Simulation summary

| Compound | Case | Method | Result |
|---|---|---|---|
| first transition state in the aqueous cleavage of the Sn-O bond of Sn(OH)3-OIn(OH)2(H2O) (a cluster model of an oxide of In, Ga, Zn or Sn, such as IGZO or ITO) by H3PO4 | 3 further explicit waters, etchant at 1 mol/L, a path on which the metal first binds the new group; at this point: Sn-O forms | ωB97M-V/SMD//B3LYP-D4 | Sn-O Wiberg bond order (bond to the leaving group) 0.46; intrinsic atomic orbital charge on the central Sn 1.96 e; intrinsic atomic orbital charge on the leaving O -0.86 e; Sn-O Wiberg bond order (forming bond) 0.07 |
| Sn(OH)₃-OSn(OH)₂CH₃ dissolved in water | pre-attack state, target bond denoted by the dash | ωB97M-V/SMD//B3LYP-D4 | Sn-O Wiberg bond order (bond to the leaving group) 0.71; intrinsic atomic orbital charge on the central Sn 2.01 e; intrinsic atomic orbital charge on the leaving O -1.04 e; HOMO energy -10.834 eV; LUMO energy (may be a diffuse state) -0.258 eV |